DFT results

According to LAK ΔSCF on r²SCAN geometries, a Zn atom (neighbours O at 1.89, 1.91, 2.04 and 2.12 Å; nearest metal Ga at 3.05 Å; 2.32 Å from the defect) at interstitial H (charge +1; as a hydroxyl; nearest metals Zn at 2.3 Å, Zn at 2.4 Å, In at 2.6 Å, Zn at 2.7 Å and Ga at 2.9 Å) in amorphous InGaZnO₄ with a low mass density of 4.75 g cm⁻³ (remark: not checked against measurements; a learned potential made the glass; without the cell's charged background, about 0.2 eV higher per unit of positive charge) has an EB(Zn 2p) − ⟨EB(Zn 2p, defect-free film)⟩ of 0.12 eV. At the HSE06 ΔSCF on r²SCAN geometries level, a Zn atom (with a share of the trapped electrons; neighbours O at 2.00, 2.02 and 2.07 Å; nearest metal Ga at 2.38 Å; 3.23 Å from the defect) at interstitial H (charge -1; as a hydroxyl; nearest metals Ga at 2.3 Å, Zn at 2.4 Å, Ga at 2.7 Å, Ga at 2.8 Å and Zn at 2.9 Å) in non-crystalline Ga-Zn oxide of metal composition Ga:Zn = 1:2 (remark: not checked against measurements; a learned potential made the glass; metals trap two of the electrons, and in HSE06 such forms are almost never as stable as charge +1; without the cell's charged background, about 0.2 eV higher per unit of positive charge) shows an EB(Zn 2p) − ⟨EB(Zn 2p, defect-free film)⟩ of -0.42 eV. At the LAK ΔSCF on r²SCAN geometries level, a Zn atom (neighbours O at 2.00, 2.02 and 2.03 Å; H at 1.64 Å; nearest metal Zn at 3.08 Å; 1.64 Å from the defect) at interstitial H (charge -1; as H on metal; nearest metals Zn at 1.6 Å, Zn at 1.8 Å, In at 2.9 Å, Zn at 3.0 Å and In at 3.3 Å) in amorphous In-Ga-Zn-O (In:Ga:Zn = 1:1:4) (remark: not checked against measurements; a learned potential made the glass; usually not the lowest form at this charge; without the cell's charged background, about 0.2 eV higher per unit of positive charge) shows an EB(Zn 2p) − ⟨EB(Zn 2p, defect-free film)⟩ of 0.32 eV. According to HSE06 ΔSCF on r²SCAN geometries, an Ag-for-Zn substitution in zinc(II) oxide (charge -1, atom: Zn with 4 O at 1.91 to 1.99 Å, 3.2 Å from the defect) (remark: such values missed their lab check, which had only other elements) has a Zn 2p core-level binding energy shift from the defect-free crystal of -0.56 eV. According to HSE06 ΔSCF on r²SCAN geometries, the metal atom (of those within 4 Å) whose 1s level changes most at an O vacancy (charge +2) in non-crystalline Ga-Zn oxide of metal composition Ga:Zn = 1:5 (remark: not checked against measurements; a learned potential made the glass; without the cell's charged background, about 0.2 eV higher per unit of positive charge; some sites include a lasting rearrangement of the glass) has a mean Zn 2p core-level binding-energy shift over 7 Zn sites (relative to the Zn mean in the defect-free film) of 0.85 eV, a min. ΔBE(Zn 2p) (7 Zn sites, vs. mean Zn BE of the defect-free film) of -0.19 eV and a shift in Zn 2p core-electron binding energy (ΔCEBE) from the Zn average of the film without defects, maximum of 7 zinc sites of 1.36 eV. At the HSE06 ΔSCF on r²SCAN geometries level, a Zn atom (neighbours O at 1.96, 1.97 and 1.98 Å; H at 1.76 Å; nearest metal Zn at 2.76 Å; 1.76 Å from the defect) at an O vacancy holding one H (charge +1; as H on metal; the missing O was bonded to 1 In and 3 Zn; nearest metals Zn at 1.7 Å, In at 2.2 Å, Zn at 2.4 Å, Zn at 2.5 Å and In at 3.3 Å) in non-crystalline In-Zn oxide of metal composition In:Zn = 1:1 (remark: not checked against measurements; a learned potential made the glass; without the cell's charged background, about 0.2 eV higher per unit of positive charge) shows an EB(Zn 2p) − ⟨EB(Zn 2p, defect-free film)⟩ of 0.12 eV. At the HSE06 ΔSCF on r²SCAN geometries level, a Zn atom (neighbours O at 1.89, 1.97, 2.00 and 2.01 Å; nearest metal In at 2.94 Å) in amorphous In-Ga-Zn-O (In:Ga:Zn = 1:3:2) (defect-free, quenched sample 1) (remark: not checked against measurements; a learned potential made the glass) shows an EB(Zn 2p) − ⟨EB(Zn 2p, defect-free film)⟩ of -0.24 eV. According to HSE06 ΔSCF on r²SCAN geometries, a Zn atom (neighbours O at 1.85, 1.92, 2.01 and 2.48 Å; nearest metal Zn at 2.98 Å; 1.92 Å from the defect) at an O vacancy (charge +2; the missing O was bonded to 3 In and 1 Zn; nearest metals Zn at 1.9 Å, In at 2.3 Å, In at 2.6 Å, In at 2.7 Å and In at 3.2 Å) in non-crystalline In-Zn oxide of metal composition In:Zn = 2:1 (remark: not checked against measurements; a learned potential made the glass; without the cell's charged background, about 0.2 eV higher per unit of positive charge) has an EB(Zn 2p) − ⟨EB(Zn 2p, defect-free film)⟩ of 0.58 eV.